AuNi$_3$Ag$_2$Sn$_2$ (Pmm2); SevenNet-l3i5 (machine-learned potential); lowest optical phonon at the zone centre (negative if imaginary): 59.41 cm⁻¹
La2HgPbSi2 (Imm2); rSCAN (remark: doubtful: it includes the strain energy of another functional's geometry); energy of formation: -0.47 eV per atom